Calculated properties

Q: What does r²SCAN+rVV10 give for C$_{17}$H$_{11}$BCl$_{2}$F$_{2}$N$_{2}$O$_{2}$ (P$\bar{1}$)?
A: The nearest neighbours (C–H) is 1.08 Å, the nearest neighbours (C–O) is 1.21 Å, the nearest neighbours (C–N) is 1.34 Å, the nearest neighbours (B–F) is 1.37 Å, the nearest neighbours (C–C) is 1.38 Å and the nearest neighbours (C–Cl) is 1.69 Å.

Task: estimate the r²SCAN+U+rVV10 result for CrSb$_{2}$F$_{12}$ (P$\bar{1}$).
Answer: nearest neighbours (Sb–F) 1.85 Å and nearest neighbours (Cr–F) 2.00 Å

Q: What does DFT (r2SCAN) give for WCo$_{2}$Ni$_{6}$ intermetallic (C2/m)?
A: The nearest neighbours (Co–Co) is 2.43 Å, the nearest neighbours (Co–Ni) is 2.46 Å, the nearest neighbours (Ni–Ni) is 2.46 Å and the nearest neighbours (W–Ni) is 2.51 Å.

Q: What does DFT (r2SCAN) give for Zr2FeCo3 (P63/mmc)?
A: The nearest neighbours (Fe–Co) is 2.44 Å and the nearest neighbours (Zr–Co) is 2.79 Å.

Task: estimate the DFT (r2SCAN) result for Mn8Ge (Fmmm).
Answer: nearest neighbours (Mn–Mn) 2.64 Å and nearest neighbours (Mn–Ge) 2.67 Å

Task: estimate the DFT (r2SCAN) result for HfPd6Ag (P4/mmm).
Answer: nearest neighbours (Hf–Pd) 2.78 Å, nearest neighbours (Pd–Pd) 2.78 Å and nearest neighbours (Pd–Ag) 2.81 Å

Task: estimate the DFT (r2SCAN) result for Y$_{2}$CuGa intermetallic (Fm$\bar{3}$m).
Answer: nearest neighbours (Y–Cu) 3.06 Å and nearest neighbours (Y–Ga) 3.06 Å

Q: What does DFT (r2SCAN) give for Sc$_{3}$RhIr$_{2}$ intermetallic (P$\bar{3}$m1)?
A: The nearest neighbours (Sc–Ir) is 2.77 Å and the nearest neighbours (Sc–Rh) is 2.78 Å.

Task: estimate the DFT (r2SCAN) result for VRh$_{2}$Zn intermetallic (Fm$\bar{3}$m).
Answer: nearest neighbours (Rh–Zn) 2.59 Å and nearest neighbours (V–Rh) 2.59 Å

Task: estimate the DFT (r2SCAN) result for the barium copper oxide Ba$_{2}$Cu$_{2}$O$_{5}$ (Pbam).
Answer: nearest neighbours (Cu–O) 1.83 Å and nearest neighbours (Ba–O) 2.73 Å

Task: estimate the DFT (r2SCAN) result for BaPd$_{2}$GeSb (P4/nmm).
Answer: nearest neighbours (Pd–Ge) 2.59 Å, nearest neighbours (Pd–Sb) 2.70 Å and nearest neighbours (Ba–Ge) 3.45 Å

Q: What does DFT (r2SCAN) give for LaYRhPd intermetallic (Amm2)?
A: The nearest neighbours (La–Rh) is 2.71 Å, the nearest neighbours (Rh–Pd) is 2.95 Å and the nearest neighbours (Y–Pd) is 2.97 Å.